DFT results

Compound & Symmetry & Case & Theory & Remark & Result \\
\hline
B1 Ni1 Ta1 (0 0 1) & Cmcm & 7.6 Å slab & WC & doubtful & D(E) averaged from about 0.2 eV below to about 0.2 eV above E$_{F}$ 0.644 states/eV per atom \\
Ca1 Ga1 Ge1 Rh2 (1 0 0) & I4mm & 8.3 Å slab & SG4 & - & D(E) averaged from about 0.2 eV below to about 0.2 eV above E$_{F}$ 0.585 states/eV per atom \\
C1 Hf2 Se1 & P6$_{3}$/mmc & - & r2SCAN-L & - & D(E) averaged from about 0.2 eV below to about 0.2 eV above E$_{F}$ 0.177 states/eV per atom \\
rhombohedral Ni3Se2 & R32 & - & DFT-LDA & - & D(E) averaged from about 0.2 eV below to about 0.2 eV above E$_{F}$ 0.421 states/eV per atom \\
Ir1 Pt1 Sc2 & P4/mmm & - & WC & doubtful & D(E) averaged from about 0.2 eV below to about 0.2 eV above E$_{F}$ 0.456 states/eV per atom \\
Al1 C4 Ti1 V2 (0 1 0) & C2/m & 4.4 Å slab & HSE06 hybrid DFT & doubtful: the cells may differ in a second way, such as a distortion that only some of them made, so their differences needn't come from the stated change & D(E) averaged from about 0.2 eV below to about 0.2 eV above E$_{F}$ 0.111 states/eV per atom \\
SrCoNiP2 & I-4m2 & (100) surface, 5.7 Å film & DFT (PBEsol) & - & D(E) averaged from about 0.2 eV below to about 0.2 eV above E$_{F}$ 0.585 states/eV per atom; largest single-site spin moment (m$_{max}$) 0.000 μ_B \\
FeRh2In & Fm-3m & (110) surface, 8.7 Å film & HSE12s & - & D(E) averaged from about 0.2 eV below to about 0.2 eV above E$_{F}$ 0.297 states/eV per atom; spin polarization around the Fermi energy 22.45 %; largest single-site spin moment (m$_{max}$) 3.877 μ_B \\
ThAu2In & Fm-3m & (110) surface, 10.0 Å film & HSE06 hybrid DFT & doubtful & D(E) averaged from about 0.2 eV below to about 0.2 eV above E$_{F}$ 0.443 states/eV per atom \\
B2 Fe1 & - & (10$\bar{1}$0) slab, around 10 angstroms thick, outermost iron swapped out for cobalt & SCAN+rVV10 & - & D(E) averaged from about 0.2 eV below to about 0.2 eV above E$_{F}$ 0.413 states/eV per atom \\
Mg1 Zr2 & - & (10$\bar{1}$1) slab, around 14 angstroms thick, outermost magnesium swapped out for indium & DFT (PBEsol) & - & D(E) averaged from about 0.2 eV below to about 0.2 eV above E$_{F}$ 1.075 states/eV per atom \\
B1 C1 Co1 La1 & P4/nmm & - & HSE06 hybrid DFT & doubtful: the cells may be in different spin or electronic states, so their differences needn't come from the stated change & D(E) averaged from about 0.2 eV below to about 0.2 eV above E$_{F}$ 0.353 states/eV per atom; spin polarization around the Fermi energy -51.46 %; largest single-site spin moment (m$_{max}$) 1.543 μ_B \\
Ba1 In2 Mg2 Sr2 (11$\bar{2}$0) & R$\bar{3}$m & 5.2 Å slab & DFT (PBEsol) & - & D(E) averaged from about 0.2 eV below to about 0.2 eV above E$_{F}$ 0.967 states/eV per atom \\
ZrPd2Sb & P63/mmc & (10-10) surface, 11.5 Å film & HSE06 hybrid DFT & - & D(E) averaged from about 0.2 eV below to about 0.2 eV above E$_{F}$ 0.216 states/eV per atom \\
Fe2CoPd3 & P4/mmm & - & HSE12s & - & D(E) averaged from about 0.2 eV below to about 0.2 eV above E$_{F}$ 0.305 states/eV per atom; spin polarization around the Fermi energy -39.36 %; largest single-site spin moment (m$_{max}$) 3.599 μ_B \\
Pd1 Ti5 (1 1 0) & P4/mmm & 8.2 Å slab & BLYP & - & D(E) averaged from about 0.2 eV below to about 0.2 eV above E$_{F}$ 1.267 states/eV per atom \\